DFT results

At the PET-OMat-S (machine-learned potential) level, GaAlBAs3 (P63mc) (remark: doubtful: it includes the strain energy of another functional's geometry) shows a ΔE$_{f}$ of 0.17 eV per atom.
According to vdW-DF-cx, L12 PtNi3 (Pm-3m) has an atomic volume of 11.8 Å^3/atom.
At the LDA level, TiNbPb$_{2}$O$_{6}$ (P4/mmm) shows a total magnetic moment per atom of 0.00 μB per atom.
According to vdW-DF-C09, Ta3VS10 (Pm) has a ΔE$_{f}$ of -0.79 eV per atom.
According to GGA-PBEsol, InAlPAs (P3m1) (on the lattice of InGaPAs) has a softest optical mode frequency at q = 0 (negative if unstable) of 57.10 1/cm.
According to GFN1-xTB (tight binding), SiGe (Cm) (biaxially strained by +1.6% in the (010) plane) has a softest optical mode frequency at q = 0 (negative if unstable) of 79.11 1/cm.
At the PBE+D3(BJ) level, ScBN2 (R3) shows a computed E$_{g}$^dir of 0.603 eV.
At the r²SCAN level, Hf$_{3}$Ge$_{3}$N$_{8}$ (R3) shows a computed E$_{g}$^dir of 1.582 eV.
According to LDA, W7Nb (P-4m2) (-0.8% uniaxial strain along [100]) (remark: doubtful) has a density of electronic states g(E) within roughly 0.2 eV on either side of the Fermi level of 0.450 states/eV per atom.
At the r2SCAN+D3(BJ) level, W$_{2}$SeTe$_{3}$ (Pm) ([010] axis strained uniaxially by +1.5%) shows a computed bandgap of 0.00 eV.
At the PET-OMat-S (machine-learned potential) level, HfZrTi2Cr8 (P3m1) (remark: without LO-TO splitting) shows a highest Γ-point phonon frequency of 362 1/cm.
According to LDA, Ti$_{3}$NbSi$_{4}$ (Pmmm) has a ρ$_{calc}$ of 5.115 g/cm^3, a mean distance to the closest neighbouring atom of 2.571 Å, a length of lattice vector a of 3.524 Å, a b of 4.262 Å, a c lattice constant of 7.540 Å and a mean Nb-site bond distance (CN = 12) of 2.743 Å.
According to r²SCAN, Ti2MoCo (P4/mmm) (remark: doubtful) has a total magnetic moment per atom of 0.00 μB per atom.
At the MACE-MPA-0 (machine-learned potential) level, CSi$_{7}$ (Amm2) shows an atomic volume of 17.7 Å^3/atom.
According to GGA-PBEsol, Pd2NiB3 (Cmcm) (+1% uniaxial strain along [010]) has an atomic volume of 9.4 Å^3/atom.
At the r²SCAN level, MoSeTe (Pm) (remark: doubtful: it includes the strain energy of another functional's geometry) shows a ΔE$_{f}$ of -0.51 eV per atom.
At the EAM (force field) level, NiCo$_{2}$Fe$_{3}$ (Cmmm) ([100] axis strained uniaxially by -1.5%) (remark: doubtful: it relaxed to a cell whose proportions differ from the given one's by over 8%) shows an E$_{strained}$ − E$_{unstrained}$ of 1.107 meV per atom and a uniaxial stress (tension positive) of -2.025 GPa.
According to MACE-MPA-0 (machine-learned potential), GaInCu$_{2}$O$_{4}$ (P$\bar{3}$m1) ([1$\bar{1}$00] axis strained uniaxially by +1.2%) has a softest optical mode frequency at q = 0 (negative if unstable) of 42.35 1/cm.
According to GGA-PBE, CrLiCsO$_{4}$ (F$\bar{4}$3m) (biaxially strained by +1.5% in the (111) plane) has a length of lattice vector a of 8.282 Å, a ρ$_{calc}$ of 2.992 g/cm^3, a mean distance to the closest neighbouring atom of 1.944 Å, a min. O–1NN distance of 1.649 Å, a longest O–neighbour distance in the first coordination sphere of 1.656 Å and an ε$_{⊥}$ (normal to the (111) plane) of -1.039 %.
According to GGA-PBEsol, Co$_{2}$Fe$_{2}$Mn (Fmmm) has a longest Fe–neighbour distance in the first coordination sphere of 2.423 Å.
At the HSE06@PBE level, ZrHfSe$_{4}$ (P2$_{1}$/m) shows a computed E$_{g}$^dir of 1.544 eV.
At the GGA-PBE level, SnHfPb$_{2}$O$_{6}$ (Pmm2) shows an electron band mass of 0.34 m0.
According to GGA-PBE, AlNb$_{3}$C$_{2}$ (P6$_{3}$/mmc) has an atomic volume of 13.5 Å^3/atom.
Experiment gives Ag (Fm-3m) a density of 10.5 g/cm³ (cubic close-packed) and a = 4.09 Å (fcc, 300 K, derived from recommended density). At the GGA-PBEsol level, fcc Ag shows a ρ$_{calc}$ of 10.75 g/cm^3, a mean distance to the closest neighbouring atom of 2.867 Å, a length of lattice vector a of 4.054 Å and a mean Ag-site bond distance (CN = 12) of 2.867 Å.